DFT results

According to LAK on r²SCAN geometries, a Zn atom (bonded to 4 O at 1.91 to 2.06 Å) in InGaZnO4 in a low-density amorphous state at 5.24 g/cm³ (defect-free, melt-quenched sample 4) (remark: such values missed their lab check; a learned potential made the glass) has a ⁶⁷Zn quadrupolar coupling constant C_Q of 21.8 MHz.